{"formula": "hexagonal Ti4C2SSe", "sg": "P-6m2", "xc": "DFT-LDA", "enthalpy of formation [eV per atom]": -1.33}
{"formula": "cubic MgScPdCu", "sg": "F-43m", "xc": "DFT (PBEsol)", "enthalpy of formation [eV per atom]": -0.50}
{"formula": "rhombohedral Ba2BN2Br", "sg": "R-3m", "xc": "DFT-LDA", "enthalpy of formation [eV per atom]": -1.79}
{"formula": "cubic MgYAu4", "sg": "F-43m", "xc": "r2SCAN+rVV10", "enthalpy of formation [eV per atom]": -0.51}
{"formula": "Cd2Zn4SeTe5", "sg": "P3m1", "xc": "DFT (PBEsol)", "enthalpy of formation [eV per atom]": -0.40}
{"formula": "hexagonal Pt5Sn", "sg": "P-62m", "xc": "HSE06 hybrid DFT", "enthalpy of formation [eV per atom]": -0.30}
{"formula": "tetragonal CaTiNiAs2", "sg": "I-4m2", "xc": "r2SCAN meta-GGA", "enthalpy of formation [eV per atom]": -0.95}
{"formula": "trigonal SbBP2", "sg": "P3m1", "xc": "DFT (PBEsol)", "enthalpy of formation [eV per atom]": 0.16}